DFT results

Calculations on half-Heusler MgAgSb with r2SCAN yield a relative energy of the ZrBeSi-type structure of 190 meV/atom.

Calculations on triclinic Ti2V2O7 (P-1) with r2SCAN+U yield a shear modulus of 93 GPa and a modulus of elasticity in tension of 242 GPa.

Calculations on rhombohedral CaCrF6 (R-3) with the RPA on the spins' coupling (on r2SCAN+U's orbitals) (remark: too small to rank the orders) yield an E_AFM − EFM (RPA) of 0.0 meV per magnetic atom.

With r2SCAN, we obtain for the (103) face of tetragonal Cu2Au5 (I4/mmm) a WF of 4.88 eV.

Calculations on β-MoGe2 with r2SCAN yield a shear modulus of 152 GPa and a modulus of elasticity in tension of 354 GPa.

Calculations on orthorhombic YWC2 (Pnma) with r2SCAN yield a net spin moment of 0.00 μB per atom.

With HSE06, we obtain for monoclinic ordered CdGeAs1.5P0.5 (C2) a mean atomic volume of 24.6 A^3/atom.

Calculations on triclinic Li3MnNb4O12 (P1) with PBEsol+DMFT at 600 K yield a relative DMFT spectral weight of the magnetic ions at the poorer gap edge (taken as 0 for no gap or a gap set by a wide band) of 0.00 %.

Calculations on Ba2CaSi4P6 (P21/m) (no spin) with r2SCAN yield a formation energy of -0.78 eV atom⁻¹.

Calculations on triclinic ordered CuIn0.5Al0.5Se1.5S0.5 (P1) with r2SCAN yield a net spin moment of 0.00 μB per atom.

With r2SCAN, we obtain for the (21-30) face of hexagonal ordered Zr0.25Ti0.75 (P6_3/mmc) a WF of 3.42 eV.

Calculations on h-ScRuSi with r2SCAN yield a mean atomic volume of 15.3 A^3/atom.